Q: What does r2SCAN + T-matrix and Boltzmann transport give for antimony incorporated on the indium sublattice (Sb_In) in indium(III) phosphide (charge +2, no free-carrier scattering, 1e20 defects/cm³) (remark: this method missed its lab check on dopants that give free carriers)?
A: The lattice thermal conductivity at 300 K (with only the defect's mass change) is 63.1 W/(m K).

Q: What does HSE06 (partly with r2SCAN force constants) + T-matrix and Boltzmann transport give for iron in an interstitial position (Feᵢ) in carbon [Fd3̄m] (neutral, 2 unpaired electrons, 1e20 defects/cm³) (remark: the same calculation in r2SCAN missed its lab check; leaves out scattering by the defect's spin or reorientation; from a small supercell, whose images affect the defect strongly)?
A: The lattice thermal conductivity at 300 K (free paths limited by boundaries to 20 nm) is 55.3 W/(m K), the lattice thermal conductivity at 300 K (free paths limited by boundaries to 100 nm) is 121 W/(m K) and the lattice thermal conductivity at 300 K (free paths limited by boundaries to 1000 nm) is 190 W/(m K).

Task: estimate the r2SCAN + T-matrix and Boltzmann transport result for Se on O's site in ZnInGaO4 [R3m] (ordered model, (1 Ga + 3 Zn)-coordinated O site, neutral, 1e20 defects/cm³) (remark: this method missed its lab check; the real, disordered material conducts heat much less well).
Answer: lattice thermal conductivity at 300 K (perpendicular to c) 20.6 W/(m K) and lattice thermal conductivity at 300 K (along c) 16.7 W/(m K)

Q: What does r2SCAN + T-matrix and Boltzmann transport give for magnesium incorporated on the silicon sublattice (Mg_Si) in β-trisilicon tetranitride (neutral, 2 unpaired electrons, 1e20 defects/cm³) (remark: this method missed its lab check; leaves out scattering by the defect's spin or reorientation; this method makes the pure crystal's conductivity far too high; the force constants are rough; sensitive to a small gap between the defect's levels)?
A: The lattice thermal conductivity at 300 K (perpendicular to c) is 61.0 W/(m K) and the lattice thermal conductivity at 300 K (along c) is 109 W/(m K).

Task: estimate the r2SCAN + T-matrix and Boltzmann transport result for Fe on C's site in 4H-SiC [P63mc] (4H polytype, quasi-cubic (k) C site, charge +2, 2 unpaired electrons, Fe relaxed off the site, no free-carrier scattering, averaged over directions) (remark: this method missed its lab check on dopants that give free carriers; the defect's scattering is probably a little low; leaves out scattering by the defect's spin or reorientation; may not be converged in the phonon mesh; rough, as it's largely extrapolated to long waves).
Answer: lattice thermal conductivity at 300 K (1e21 defects/cm³) 65.2 W/(m K)

Q: What does HSE06 (partly with r2SCAN force constants) + T-matrix and Boltzmann transport give for tantalum incorporated on the hafnium sublattice (Ta_Hf) in monoclinic hafnium dioxide [P2₁/c] (charge +1, no free-carrier scattering, 1e20 defects/cm³, axes a < b < c) (remark: the same calculation in r2SCAN missed its lab check on dopants that give free carriers; the defect's scattering is probably a little low; the change in the bonds probably reaches beyond the atoms calculated; the host's anharmonic force constants fit less well than usual)?
A: The lattice thermal conductivity at 300 K (along a) is 13.2 W/(m K), the lattice thermal conductivity at 300 K (along b) is 14.0 W/(m K) and the lattice thermal conductivity at 300 K (perpendicular to a and b) is 11.2 W/(m K).

Task: estimate the r2SCAN + T-matrix and Boltzmann transport result for W on Al's site in wurtzite AlN [P63mc] (charge +1, 2 unpaired electrons, no free-carrier scattering, averaged over directions) (remark: this method missed its lab check on dopants that give free carriers; the defect's scattering is probably a little low; leaves out scattering by the defect's spin or reorientation).
Answer: lattice thermal conductivity at 300 K (1e17 defects/cm³) 341 W/(m K), lattice thermal conductivity at 300 K (1e18 defects/cm³) 317 W/(m K), lattice thermal conductivity at 300 K (1e19 defects/cm³) 239 W/(m K), lattice thermal conductivity at 300 K (1e20 defects/cm³) 108 W/(m K) and lattice thermal conductivity at 300 K (1e21 defects/cm³) 26.8 W/(m K)

Q: What does r2SCAN + T-matrix and Boltzmann transport give for nitrogen in an interstitial position (Nᵢ) in magnesia (charge -1, no free-carrier scattering, 1e20 defects/cm³) (remark: this method missed its lab check on dopants that give free carriers; the defect's scattering is probably a little low; rough, as an atom is too loosely held to be harmonic)?
A: The lattice thermal conductivity at 300 K (free paths limited by boundaries to 20 nm) is 15.3 W/(m K), the lattice thermal conductivity at 300 K (free paths limited by boundaries to 100 nm) is 22.9 W/(m K) and the lattice thermal conductivity at 300 K (free paths limited by boundaries to 1000 nm) is 28.9 W/(m K).

Task: estimate the HSE06 (partly with r2SCAN force constants) + T-matrix and Boltzmann transport result for interstitial C in diamond cubic Si [Fd-3m] (charge +1, 1 unpaired electron, no free-carrier scattering) (remark: the same calculation in r2SCAN missed its lab check on dopants that give free carriers; leaves out scattering by the defect's spin or reorientation; from a small supercell, whose images affect the defect strongly).
Answer: lattice thermal conductivity at 300 K (1e17 defects/cm³) 173 W/(m K), lattice thermal conductivity at 300 K (1e18 defects/cm³) 169 W/(m K), lattice thermal conductivity at 300 K (1e19 defects/cm³) 142 W/(m K) and lattice thermal conductivity at 300 K (1e20 defects/cm³) 80.4 W/(m K)

Q: What does HSE06 (partly with r2SCAN force constants) + T-matrix and Boltzmann transport give for cadmium incorporated on the gallium sublattice (Cd_Ga) in gallium(III) nitride (charge -1, no free-carrier scattering, 1e20 defects/cm³, averaged over directions) (remark: the same calculation in r2SCAN missed its lab check on dopants that give free carriers; the defect's scattering is probably a little low)?
A: The lattice thermal conductivity at 300 K (free paths limited by boundaries to 20 nm) is 17.0 W/(m K), the lattice thermal conductivity at 300 K (free paths limited by boundaries to 100 nm) is 37.4 W/(m K) and the lattice thermal conductivity at 300 K (free paths limited by boundaries to 1000 nm) is 69.2 W/(m K).

Q: What does r2SCAN + T-matrix and Boltzmann transport give for chromium incorporated on the gallium sublattice (Cr_Ga) in monoclinic gallia (octahedral Ga site, neutral, 3 unpaired electrons, 1e20 defects/cm³, axes b < c < a) (remark: this method missed its lab check; leaves out scattering by the defect's spin or reorientation)?
A: The lattice thermal conductivity at 300 K (along a) is 14.0 W/(m K), the lattice thermal conductivity at 300 K (along b) is 22.6 W/(m K) and the lattice thermal conductivity at 300 K (perpendicular to a and b) is 18.1 W/(m K).

Task: estimate the r2SCAN + T-matrix and Boltzmann transport result for La on B's site in cubic BAs [F-43m] (neutral, La relaxed off the site, 1e20 defects/cm³) (remark: this method missed its lab check; rough, as an atom is too loosely held to be harmonic; its structure depends on the supercell's size).
Answer: lattice thermal conductivity at 300 K (free paths limited by boundaries to 20 nm) 15.1 W/(m K), lattice thermal conductivity at 300 K (free paths limited by boundaries to 100 nm) 30.9 W/(m K) and lattice thermal conductivity at 300 K (free paths limited by boundaries to 1000 nm) 45.9 W/(m K)

Task: estimate the PBEsol (partly with r2SCAN force constants) + T-matrix and Boltzmann transport result for carbon in an interstitial position (Cᵢ) in alpha-aluminium oxide (charge +4, no free-carrier scattering, 1e20 defects/cm³) (remark: the same calculation in r2SCAN missed its lab check on dopants that give free carriers; the defect's scattering is probably a little low).
Answer: lattice thermal conductivity at 300 K (perpendicular to c) 27.5 W/(m K) and lattice thermal conductivity at 300 K (along c) 27.2 W/(m K)

Q: What does r2SCAN + T-matrix and Boltzmann transport give for interstitial Fe in rutile SnO2 [P42/mnm] (charge +3, 5 unpaired electrons, no free-carrier scattering, averaged over directions) (remark: this method missed its lab check on dopants that give free carriers; the defect's scattering is probably a little low; leaves out scattering by the defect's spin or reorientation)?
A: The lattice thermal conductivity at 300 K (1e17 defects/cm³) is 47.1 W/(m K), the lattice thermal conductivity at 300 K (1e18 defects/cm³) is 46.6 W/(m K), the lattice thermal conductivity at 300 K (1e19 defects/cm³) is 42.4 W/(m K), the lattice thermal conductivity at 300 K (1e20 defects/cm³) is 26.4 W/(m K) and the lattice thermal conductivity at 300 K (1e21 defects/cm³) is 10.5 W/(m K).

Task: estimate the PBEsol (partly with r2SCAN force constants) + T-matrix and Boltzmann transport result for V_As in gallium(III) arsenide (charge +3, no free-carrier scattering, 1e20 defects/cm³) (remark: the same calculation in r2SCAN missed its lab check on dopants that give free carriers; the defect's scattering is probably a little low; a lower structure may have been missed; this charge state may not be the stable one).
Answer: lattice thermal conductivity at 300 K (free paths limited by boundaries to 20 nm) 3.93 W/(m K), lattice thermal conductivity at 300 K (free paths limited by boundaries to 100 nm) 6.37 W/(m K) and lattice thermal conductivity at 300 K (free paths limited by boundaries to 1000 nm) 9.42 W/(m K)

Task: estimate the PBEsol (partly with r2SCAN force constants) + T-matrix and Boltzmann transport result for magnesium in an interstitial position (Mgᵢ) in bixbyite indium sesquioxide [Ia3̄] (charge +2, no free-carrier scattering, 1e20 defects/cm³) (remark: the same calculation in r2SCAN missed its lab check on dopants that give free carriers; the defect's scattering is probably a little low).
Answer: lattice thermal conductivity at 300 K (free paths limited by boundaries to 20 nm) 3.15 W/(m K), lattice thermal conductivity at 300 K (free paths limited by boundaries to 100 nm) 5.10 W/(m K) and lattice thermal conductivity at 300 K (free paths limited by boundaries to 1000 nm) 8.61 W/(m K)

Task: estimate the r2SCAN + T-matrix and Boltzmann transport result for hydrogen in an interstitial position (Hᵢ) in zinc-blende boron monophosphide (charge +1, no free-carrier scattering, 1e20 defects/cm³) (remark: this method missed its lab check on dopants that give free carriers; rough, as an atom is too loosely held to be harmonic; its structure depends on the supercell's size).
Answer: lattice thermal conductivity at 300 K (free paths limited by boundaries to 20 nm) 29.2 W/(m K), lattice thermal conductivity at 300 K (free paths limited by boundaries to 100 nm) 69.6 W/(m K) and lattice thermal conductivity at 300 K (free paths limited by boundaries to 1000 nm) 123 W/(m K)

Q: What does PBEsol (partly with r2SCAN force constants) + T-matrix and Boltzmann transport give for iron incorporated on the boron sublattice (Fe_B) in zinc-blende boron nitride (neutral, 5 unpaired electrons) (remark: the same calculation in r2SCAN missed its lab check; leaves out scattering by the defect's spin or reorientation)?
A: The lattice thermal conductivity at 300 K (1e17 defects/cm³) is 864 W/(m K), the lattice thermal conductivity at 300 K (1e18 defects/cm³) is 832 W/(m K), the lattice thermal conductivity at 300 K (1e19 defects/cm³) is 685 W/(m K), the lattice thermal conductivity at 300 K (1e20 defects/cm³) is 357 W/(m K) and the lattice thermal conductivity at 300 K (1e21 defects/cm³) is 113 W/(m K).

Task: estimate the r2SCAN + T-matrix and Boltzmann transport result for hafnium incorporated on the germanium sublattice (Hf_Ge) in zinc-blende GeSi (ordered model, neutral, Hf relaxed off the site, 1e20 defects/cm³) (remark: this method missed its lab check; the real, disordered material conducts heat much less well).
Answer: lattice thermal conductivity at 300 K (with only the defect's mass change) 50.2 W/(m K) and lattice thermal conductivity at 300 K (with only the defect's force-constant change) 36.4 W/(m K)